formula & system & theory & remark & electron Schottky barrier height with polarization pointing away from the interface [eV] & Schottky barrier for electrons Φ_Bn (P toward the contact) [eV] & hole barrier height for polarization directed away from the interface [eV] & hole barrier Φ_h at the interface with positive bound polarization charge [eV] \\
\hline
shorted SrRuO3(001)/PbTiO3(001)/SrRuO3(001) MFM stack (tetragonal P4mm ferroelectric, SrO electrode termination) & 17 cation planes thick, ending in TiO2, cubic perovskite SrRuO3 strained to fit the film, abrupt single-domain model, with Zr in place of all the outermost cations at its top interface, polarized toward the top interface & r2SCAN+rVV10 & the same calculation in HSE06 missed its lab check; sensitive to spin; a band edge is near the Fermi level in r2SCAN+rVV10, so carriers may spill into the film & 1.78 & 0.26 & 0.19 & 1.71 \\